Computed values

compound; system; functional; remark; reaction threshold energy from thermochemistry at 0 K [eV]
the gas-phase dissociative ionization e⁻ + BCl3(OH2) → BCl2(OH2) + Cl⁺ + 2 e⁻; -; CCSD(T)//ωB97X-D3(BJ); not checked against measurements; 17.85
electron-attachment-induced fragmentation of vapor-phase LaCl₂(NCO) into LaCl(NCO)⁻ and neutral Cl; -; B2GP-PLYP-D3(BJ)//ωB97X-D3(BJ); not checked against measurements; 3.91
gas-phase dissociative electron attachment e⁻ + Hdmae → CH2NMe2 + CH2OH⁻; parent molecule: 2-dimethylaminoethanol; ωB97M-V//ωB97X-D3(BJ); not checked against measurements; 3.56
H⁺ + Te + 2e⁻ channel in the electron ionization of gas-phase TeH; -; PBE0-D3(BJ)//ωB97X-D3(BJ); not checked against measurements; 16.35
gas-phase dissociative electron attachment e⁻ + SnCl2(OtBu) → SnCl(OtBu)⁻ + Cl; -; ωB97M-V//ωB97X-D3(BJ); not checked against measurements; 0.74
gas-phase ion-pair formation e⁻ + GaMeI2 → GaMeI⁺ + I⁻ + e⁻; -; ωB97M-V//ωB97X-D3(BJ); not checked against measurements; 6.77
the gas-phase dissociative electron attachment e⁻ + Hacac → CH3C(CH)OH⁻ + CH3CO; parent molecule: acetylacetone (enol); B2GP-PLYP-D3(BJ)//ωB97X-D3(BJ); not checked against measurements; 3.56
electron-attachment-induced fragmentation of vapor-phase C₂HF₅ into CHF₂CF₂⁻ and neutral F; parent molecule: pentafluoroethane; ωB97M-V//ωB97X-D3(BJ); not checked against measurements; 3.74
gas-phase dissociative electron attachment e⁻ + As(OMe)2 → As(OMe)⁻ + OCH3; -; CCSD(T)//ωB97X-D3(BJ); not checked against measurements; 2.19
gas-phase dissociative electron attachment e⁻ + InMe(iBu) → InMe⁻ + iBu; -; ωB97M-V//ωB97X-D3(BJ); not checked against measurements; 0.88
dissociative electron ionisation of an isolated WOF molecule giving neutral WO, F⁺ and 2 outgoing electrons; -; r2SCAN-D4//ωB97X-D3(BJ); "not checked against measurements; a ground state's spin is unsure"; 23.85
electron-attachment-induced fragmentation of vapor-phase SiF₃(OH) into SiF₂(OH)⁻ and neutral F; -; B2GP-PLYP-D3(BJ)//ωB97X-D3(BJ); not checked against measurements; 5.02